Computed values

compound; space group; case; theory; result
GaSbSe; Pnma, No. 62; carriers: holes; PBEsol, with HSE06's band energies; "absolute value of the Seebeck coefficient S at p = 10¹⁸ cm⁻³ (p-type, same model) 380 μV K⁻¹; m*_DOS,h (HSE06 bands) 0.63 mₑ"
rhombohedral tetraaluminium tricarbide; R3̄m, No. 166; -; PBEsol, with HSE06's band energies; "absolute value of the Seebeck coefficient S at p = 10¹⁸ cm⁻³ (p-type, same model) 620 μV K⁻¹; m*_DOS,h (HSE06 bands) 3.82 mₑ; hole weighted mobility μw 160 cm²/(V s)"
r-BN; R3m; carriers: holes; PBEsol, with HSE06's band energies; "absolute value of the Seebeck coefficient S at p = 10¹⁸ cm⁻³ (p-type, same model) 660 μV K⁻¹; m*_DOS,h (HSE06 bands) 5.93 mₑ"